DFT results

* Pr3Si2S8I (space group C2/c): r2SCAN meta-GGA phonon free energy Fph(50 K) 41 meV atom⁻¹, phonon free energy Fph(100 K) 38 meV atom⁻¹, phonon free energy Fph(200 K) 20 meV atom⁻¹, phonon free energy Fph(298 K) -7 meV atom⁻¹, phonon free energy Fph(600 K) -130 meV atom⁻¹, phonon free energy Fph(1000 K) -351 meV atom⁻¹
* BaMg2Se3 (space group Immm): r2SCAN+rVV10 phonon free energy Fph(50 K) 27 meV atom⁻¹, phonon free energy Fph(100 K) 22 meV atom⁻¹, phonon free energy Fph(200 K) 0.0 meV atom⁻¹, phonon free energy Fph(298 K) -34 meV atom⁻¹, phonon free energy Fph(600 K) -180 meV atom⁻¹, phonon free energy Fph(1000 K) -433 meV atom⁻¹
* La3CuGeSe7 (space group P63): r2SCAN+rVV10 phonon free energy Fph(50 K) 25 meV atom⁻¹, phonon free energy Fph(100 K) 20 meV atom⁻¹, phonon free energy Fph(200 K) -4 meV atom⁻¹, phonon free energy Fph(298 K) -39 meV atom⁻¹, phonon free energy Fph(600 K) -189 meV atom⁻¹, phonon free energy Fph(1000 K) -448 meV atom⁻¹
* Cr3Se3S (space group Cm): r2SCAN meta-GGA phonon free energy Fph(50 K) 34 meV atom⁻¹, phonon free energy Fph(100 K) 31 meV atom⁻¹, phonon free energy Fph(200 K) 15 meV atom⁻¹, phonon free energy Fph(298 K) -12 meV atom⁻¹, phonon free energy Fph(600 K) -137 meV atom⁻¹, phonon free energy Fph(1000 K) -361 meV atom⁻¹
* NZP-type calcium titanium phosphate: r2SCAN meta-GGA phonon free energy Fph(50 K) 93 meV atom⁻¹, phonon free energy Fph(100 K) 92 meV atom⁻¹, phonon free energy Fph(200 K) 85 meV atom⁻¹, phonon free energy Fph(298 K) 72 meV atom⁻¹, phonon free energy Fph(600 K) 0.0 meV atom⁻¹, phonon free energy Fph(1000 K) -145 meV atom⁻¹
* alpha-SnS (space group Pnma): r2SCAN+rVV10 phonon free energy Fph(50 K) 27 meV atom⁻¹, phonon free energy Fph(100 K) 21 meV atom⁻¹, phonon free energy Fph(200 K) -2 meV atom⁻¹, phonon free energy Fph(298 K) -37 meV atom⁻¹, phonon free energy Fph(600 K) -185 meV atom⁻¹, phonon free energy Fph(1000 K) -442 meV atom⁻¹
* Bi2MgMnO6 (space group R3): r2SCAN+U phonon free energy Fph(50 K) 61 meV atom⁻¹, phonon free energy Fph(100 K) 59 meV atom⁻¹, phonon free energy Fph(200 K) 48 meV atom⁻¹, phonon free energy Fph(298 K) 29 meV atom⁻¹, phonon free energy Fph(600 K) -64 meV atom⁻¹, phonon free energy Fph(1000 K) -244 meV atom⁻¹
* Zn3In2F8 (space group C2/m): r2SCAN+rVV10 phonon free energy Fph(50 K) 40 meV atom⁻¹, phonon free energy Fph(100 K) 36 meV atom⁻¹, phonon free energy Fph(200 K) 18 meV atom⁻¹, phonon free energy Fph(298 K) -9 meV atom⁻¹, phonon free energy Fph(600 K) -133 meV atom⁻¹, phonon free energy Fph(1000 K) -356 meV atom⁻¹
* α-cobalt pyrophosphate: r2SCAN+U phonon free energy Fph(50 K) 90 meV atom⁻¹, phonon free energy Fph(100 K) 89 meV atom⁻¹, phonon free energy Fph(200 K) 82 meV atom⁻¹, phonon free energy Fph(298 K) 68 meV atom⁻¹, phonon free energy Fph(600 K) -5 meV atom⁻¹, phonon free energy Fph(1000 K) -154 meV atom⁻¹
* Ba2BiInSe5 (space group Cmc21): r2SCAN+rVV10 phonon free energy Fph(50 K) 19 meV atom⁻¹, phonon free energy Fph(100 K) 12 meV atom⁻¹, phonon free energy Fph(200 K) -17 meV atom⁻¹, phonon free energy Fph(298 K) -57 meV atom⁻¹, phonon free energy Fph(600 K) -225 meV atom⁻¹, phonon free energy Fph(1000 K) -507 meV atom⁻¹
* YMgAl (space group P-62m): r2SCAN meta-GGA phonon free energy Fph(50 K) 35 meV atom⁻¹, phonon free energy Fph(100 K) 32 meV atom⁻¹, phonon free energy Fph(200 K) 16 meV atom⁻¹, phonon free energy Fph(298 K) -10 meV atom⁻¹, phonon free energy Fph(600 K) -133 meV atom⁻¹, phonon free energy Fph(1000 K) -356 meV atom⁻¹
* MgZn2WN4 (space group I-42m): r2SCAN meta-GGA phonon free energy Fph(50 K) 72 meV atom⁻¹, phonon free energy Fph(100 K) 70 meV atom⁻¹, phonon free energy Fph(200 K) 61 meV atom⁻¹, phonon free energy Fph(298 K) 45 meV atom⁻¹, phonon free energy Fph(600 K) -39 meV atom⁻¹, phonon free energy Fph(1000 K) -205 meV atom⁻¹
* BaMg2P2 (space group P-3m1): r2SCAN+rVV10 phonon free energy Fph(50 K) 38 meV atom⁻¹, phonon free energy Fph(100 K) 36 meV atom⁻¹, phonon free energy Fph(200 K) 21 meV atom⁻¹, phonon free energy Fph(298 K) -4 meV atom⁻¹, phonon free energy Fph(600 K) -123 meV atom⁻¹, phonon free energy Fph(1000 K) -339 meV atom⁻¹
* zeta-Fe2N-type ditungsten carbide: r2SCAN meta-GGA phonon free energy Fph(50 K) 59 meV atom⁻¹, phonon free energy Fph(100 K) 56 meV atom⁻¹, phonon free energy Fph(200 K) 42 meV atom⁻¹, phonon free energy Fph(298 K) 19 meV atom⁻¹, phonon free energy Fph(600 K) -87 meV atom⁻¹, phonon free energy Fph(1000 K) -283 meV atom⁻¹
* K2BaTa2O7 (space group I4/mmm): r2SCAN meta-GGA phonon free energy Fph(50 K) 56 meV atom⁻¹, phonon free energy Fph(100 K) 54 meV atom⁻¹, phonon free energy Fph(200 K) 41 meV atom⁻¹, phonon free energy Fph(298 K) 21 meV atom⁻¹, phonon free energy Fph(600 K) -81 meV atom⁻¹, phonon free energy Fph(1000 K) -272 meV atom⁻¹
* YFeW2O8 (space group P-1): r2SCAN+U phonon free energy Fph(50 K) 68 meV atom⁻¹, phonon free energy Fph(100 K) 66 meV atom⁻¹, phonon free energy Fph(200 K) 56 meV atom⁻¹, phonon free energy Fph(298 K) 39 meV atom⁻¹, phonon free energy Fph(600 K) -49 meV atom⁻¹, phonon free energy Fph(1000 K) -221 meV atom⁻¹
* thallous phosphate (space group P63): r2SCAN meta-GGA phonon free energy Fph(50 K) 58 meV atom⁻¹, phonon free energy Fph(100 K) 52 meV atom⁻¹, phonon free energy Fph(200 K) 29 meV atom⁻¹, phonon free energy Fph(298 K) -2 meV atom⁻¹, phonon free energy Fph(600 K) -133 meV atom⁻¹, phonon free energy Fph(1000 K) -362 meV atom⁻¹
* Ta3Ge (space group I-4): r2SCAN meta-GGA phonon free energy Fph(50 K) 28 meV atom⁻¹, phonon free energy Fph(100 K) 23 meV atom⁻¹, phonon free energy Fph(200 K) 2 meV atom⁻¹, phonon free energy Fph(298 K) -30 meV atom⁻¹, phonon free energy Fph(600 K) -171 meV atom⁻¹, phonon free energy Fph(1000 K) -418 meV atom⁻¹
* BaMn2(P2O7)2 (space group P-1): r2SCAN+U phonon free energy Fph(50 K) 92 meV atom⁻¹, phonon free energy Fph(100 K) 91 meV atom⁻¹, phonon free energy Fph(200 K) 83 meV atom⁻¹, phonon free energy Fph(298 K) 70 meV atom⁻¹, phonon free energy Fph(600 K) -4 meV atom⁻¹, phonon free energy Fph(1000 K) -152 meV atom⁻¹
* Y4RuCd (space group F-43m): r2SCAN meta-GGA phonon free energy Fph(50 K) 19 meV atom⁻¹, phonon free energy Fph(100 K) 12 meV atom⁻¹, phonon free energy Fph(200 K) -16 meV atom⁻¹, phonon free energy Fph(298 K) -55 meV atom⁻¹, phonon free energy Fph(600 K) -221 meV atom⁻¹, phonon free energy Fph(1000 K) -501 meV atom⁻¹
* Ba2Fe(BO3)2 (space group P-1): r2SCAN+U phonon free energy Fph(50 K) 82 meV atom⁻¹, phonon free energy Fph(100 K) 79 meV atom⁻¹, phonon free energy Fph(200 K) 68 meV atom⁻¹, phonon free energy Fph(298 K) 50 meV atom⁻¹, phonon free energy Fph(600 K) -39 meV atom⁻¹, phonon free energy Fph(1000 K) -209 meV atom⁻¹
* KPO2NH (space group R-3): r2SCAN meta-GGA phonon free energy Fph(50 K) 126 meV atom⁻¹, phonon free energy Fph(100 K) 124 meV atom⁻¹, phonon free energy Fph(200 K) 115 meV atom⁻¹, phonon free energy Fph(298 K) 101 meV atom⁻¹, phonon free energy Fph(600 K) 27 meV atom⁻¹, phonon free energy Fph(1000 K) -118 meV atom⁻¹
* barium pyroborate (space group P-1): r2SCAN meta-GGA phonon free energy Fph(50 K) 87 meV atom⁻¹, phonon free energy Fph(100 K) 84 meV atom⁻¹, phonon free energy Fph(200 K) 72 meV atom⁻¹, phonon free energy Fph(298 K) 52 meV atom⁻¹, phonon free energy Fph(600 K) -40 meV atom⁻¹, phonon free energy Fph(1000 K) -214 meV atom⁻¹
* MgZrSe3 (space group P21/m): r2SCAN+rVV10 phonon free energy Fph(50 K) 29 meV atom⁻¹, phonon free energy Fph(100 K) 25 meV atom⁻¹, phonon free energy Fph(200 K) 4 meV atom⁻¹, phonon free energy Fph(298 K) -27 meV atom⁻¹, phonon free energy Fph(600 K) -166 meV atom⁻¹, phonon free energy Fph(1000 K) -410 meV atom⁻¹
* C6H14Cl4N4 (space group Pnnm): r2SCAN+rVV10 phonon free energy Fph(50 K) 216 meV atom⁻¹, phonon free energy Fph(100 K) 215 meV atom⁻¹, phonon free energy Fph(200 K) 209 meV atom⁻¹, phonon free energy Fph(298 K) 200 meV atom⁻¹, phonon free energy Fph(600 K) 151 meV atom⁻¹, phonon free energy Fph(1000 K) 50 meV atom⁻¹
* YSc2In3Se6 (space group C2/m): r2SCAN+rVV10 phonon free energy Fph(50 K) 21 meV atom⁻¹, phonon free energy Fph(100 K) 14 meV atom⁻¹, phonon free energy Fph(200 K) -14 meV atom⁻¹, phonon free energy Fph(298 K) -54 meV atom⁻¹, phonon free energy Fph(600 K) -219 meV atom⁻¹, phonon free energy Fph(1000 K) -498 meV atom⁻¹
* tellurium trioxide (space group P6322): r2SCAN meta-GGA phonon free energy Fph(50 K) 78 meV atom⁻¹, phonon free energy Fph(100 K) 77 meV atom⁻¹, phonon free energy Fph(200 K) 71 meV atom⁻¹, phonon free energy Fph(298 K) 58 meV atom⁻¹, phonon free energy Fph(600 K) -14 meV atom⁻¹, phonon free energy Fph(1000 K) -163 meV atom⁻¹
* InAsO4 (space group Pnma): r2SCAN meta-GGA phonon free energy Fph(50 K) 73 meV atom⁻¹, phonon free energy Fph(100 K) 71 meV atom⁻¹, phonon free energy Fph(200 K) 62 meV atom⁻¹, phonon free energy Fph(298 K) 45 meV atom⁻¹, phonon free energy Fph(600 K) -41 meV atom⁻¹, phonon free energy Fph(1000 K) -210 meV atom⁻¹
* FeScTeO6 (space group P42nm): r2SCAN+U phonon free energy Fph(50 K) 73 meV atom⁻¹, phonon free energy Fph(100 K) 72 meV atom⁻¹, phonon free energy Fph(200 K) 65 meV atom⁻¹, phonon free energy Fph(298 K) 52 meV atom⁻¹, phonon free energy Fph(600 K) -24 meV atom⁻¹, phonon free energy Fph(1000 K) -180 meV atom⁻¹
* alpha-manganese arsenide (space group P63/mmc): r2SCAN meta-GGA phonon free energy Fph(50 K) 30 meV atom⁻¹, phonon free energy Fph(100 K) 26 meV atom⁻¹, phonon free energy Fph(200 K) 8 meV atom⁻¹, phonon free energy Fph(298 K) -22 meV atom⁻¹, phonon free energy Fph(600 K) -156 meV atom⁻¹, phonon free energy Fph(1000 K) -394 meV atom⁻¹
* K2Li(NH2)3 (space group P42/m): r2SCAN meta-GGA phonon free energy Fph(50 K) 168 meV atom⁻¹, phonon free energy Fph(100 K) 166 meV atom⁻¹, phonon free energy Fph(200 K) 157 meV atom⁻¹, phonon free energy Fph(298 K) 141 meV atom⁻¹, phonon free energy Fph(600 K) 61 meV atom⁻¹, phonon free energy Fph(1000 K) -88 meV atom⁻¹
* Ca2CrN3 (space group P-1): r2SCAN meta-GGA phonon free energy Fph(50 K) 70 meV atom⁻¹, phonon free energy Fph(100 K) 68 meV atom⁻¹, phonon free energy Fph(200 K) 60 meV atom⁻¹, phonon free energy Fph(298 K) 44 meV atom⁻¹, phonon free energy Fph(600 K) -39 meV atom⁻¹, phonon free energy Fph(1000 K) -205 meV atom⁻¹